Simulation summary

the intermediate in the aqueous cleavage of the Ge-Si bond of GeH2-Si on an edge of a ten-atom cage cut from silicon and capped with H, as on a (100) face, with Si elsewhere (a cluster model of SiGe) by OH⁻, 3 further explicit waters, etchant at 1 mol/L, direct path with no adduct; at this point: with the bond broken and a new group on the center by B3LYP-D4/C-PCM => distance between the central Ge and the leaving Si 3.051 Å, germanium–oxygen distance in the new bond 1.930 Å, entering group–reaction centre–leaving group bond angle 171 °